Formula  Symmetry  System  Theory  Remark  Result
4H-SiC  P63mc  F on C's site next to vanadium (V, which isn't a vacancy) on Si's site, 4H polytype, charge 0, spin 1, on the hexagonal site of Si and the quasi-cubic site of C, about Cs symmetry, nucleus: C with 3 Si at 1.85 to 1.86 Å and 1 V at 1.99 Å, 1.99 Å from the atom with the most spin  HSE06 hybrid DFT  -  A$_{iso}$(¹³C) -13.0 MHz; anisotropic ¹³C HFC A$_{aniso}$ (A∥ = A$_{iso}$ + 2A_aniso) -0.46 MHz; Voronoi spin population of the atom -0.016 electrons; net s-electron spin within the atom's projector augmented-wave sphere -0.004 electrons; p contribution to the site's PAW-sphere spin magnetisation -0.023 electrons
α-quartz GeO$_2$  -  magnesium-for-germanium substitution ($\mathrm{Mg_{Ge}}$), m = 4 μB (q = +2) and 3 μB (q = +1), metastable geometry for q = +2 and +1  HSE06 hybrid DFT  the same atoms are lower as another defect; such energies were too low in their lab check  vertical emission energy for radiative electron capture at charge state +2 4.09 eV; vertical photoionization energy for hole emission from charge state +2 1.49 eV
NiAl  #221  osmium diffusion by exchange with a vacancy, solute Os substituted for Al plus an Al vacancy as the starting pair, whose minimum-energy configuration has Os on the Ni site, rich conditions bounded by the pure elements or by vacancies forming spontaneously, ignoring competing phases  r2SCAN meta-GGA  this method missed its lab check; a lower, disordered structure isn't counted; an upper bound; diffusion in real samples may be far faster  Ni-rich activation energy for diffusion via equilibrium vacancies 2.83 eV; Al-rich activation energy for diffusion via equilibrium vacancies 3.89 eV
GeSe in non-crystalline form  -  reaction Ge-Se + HCl → Ge-Cl + H-Se of one molecule with one Ge-Se bond, one selected typical bond of 2.43 Å, first shell of 2 Se and 1 Ge around the attacked Ge and 2 Ge around the departing Se, whose bond angle is 104°  PBE0-D3(BJ) on r2SCAN+rVV10 geometries  barely checked against measurements; a learned potential made the glass; probably about 0.2 eV too low, to judge by coupled cluster on molecules; the attacked bond doesn't fully break  energy of the activated complex relative to the free gas and the bare glass 0.91 eV; reaction barrier measured from the molecule's most stable state beside the bond 0.67 eV
monoclinic ZrO$_2$  #14  vacancy–strontium defect pair ($\mathrm{Va_{O}}$–$\mathrm{Sr_{Zr}}$), charge -2, on the O site with 3 Zr at 2.05 to 2.16 Å, atom: O with 2 Zr at 1.96 to 2.06 Å and 1 Sr at 2.30 Å, 2.3 Å from the defect  HSE06 ΔSCF on r2SCAN geometries  such values missed their lab check  O 1s core-level shift relative to the same site in the perfect crystal -0.95 eV; O 1s core-level shift with respect to the site-averaged pristine bulk value -1.20 eV
a Si vacancy near the interface of nitrided SiO2 on the polar faces of 4H-SiC  -  3.2 Å into the 4H-SiC from interface 1, the Si face, (0001), of 4H-SiC against nitrided SiO2  HISS  one site in one model; shallow levels aren't counted; the defect moves or rebonds away from this site; its rebonding leaves an atom further out short of a bond; a broken-symmetry spin state  stable charge state q at E$_F$ = E$_V$ (4H-SiC) 2 e; thermodynamically stable charge state with the Fermi level at the 4H-SiC CBM -3 e
pristine (111) facet of Pt  -  ordered monolayer of the carboxylic acid C12H24O2 (R-COOH → RCOO* + ½ H2, R = undecyl), 5 molecules/nm², 1 per cell  optB88-vdW on rev-vdW-DF2 geometries  not checked against measurements  ΔE$_{rxn}$ per molecule (vs uncoated surface + gas, negative if favourable) -1.52 eV
a-InGaZnO (In:Ga:Zn = 1:3:6)  -  O atom (bonded to 2 Ga and 2 Zn; to 2 Ga and 1 Zn without the defect; 3.98 Å from the defect) at an O vacancy holding two H (charge +2; as one H on metal and a hydroxyl; the missing O was bonded to 2 Ga and 1 Zn; nearest metals Ga at 1.8 Å, Ga at 1.9 Å, Zn at 2.6 Å, Zn at 3.2 Å and Ga at 3.4 Å)  LAK on r2SCAN geometries  such values missed their lab check; a learned potential made the glass  nuclear quadrupole coupling constant C_Q of ¹⁷O 4.00 MHz